crystal; case; theory; remark; result
clean TiN(100) surface; ordered monolayer of the phosphonic acid C6H2F5O3P (R-PO(OH)2 → RPO3H* + ½ H2, R = pentafluorophenyl), 3.74 molecules per nm², 2 per cell; optB88-vdW on rev-vdW-DF2 geometries; "this kind of calculation missed its lab check; such changes were mostly too negative; noisy by about 0.05 eV"; work function shift ΔΦ on coating 1.78 eV
bare Ir(111); ordered monolayer of the phosphonic acid C6H6F9O3P (R-PO(OH)2 → RPO3H* + ½ H2, R = 1H,1H,2H,2H-perfluorohexyl), 2.24 molecules per nm², 1 per cell; optB88-vdW on rev-vdW-DF2 geometries; "this kind of calculation missed its lab check; such changes were mostly too negative; noisy by about 0.05 eV"; work function shift ΔΦ on coating -0.86 eV
bare monoclinic ZrO2(001); ordered monolayer of the alcohol C18H38O (R-OH → RO* + H*, R = octadecyl, H* on a surface anion), 2.48 molecules per nm², 2 per cell; rev-vdW-DF2; "this kind of calculation missed its lab check; such changes were mostly too negative; the surface may rebuild to a lower form"; work function shift relative to the uncoated surface, from the vacuum potential step in the absence of band bending -1.13 eV
bare GaN(10-10); ordered monolayer of the thiol C6H6S (R-SH → RS* + H*, R = phenyl, H* on a surface anion), 4.06 molecules per nm², 2 per cell; rev-vdW-DF2; "this kind of calculation missed its lab check; such changes were mostly too negative"; work function shift relative to the uncoated surface, from the vacuum potential step in the absence of band bending -0.71 eV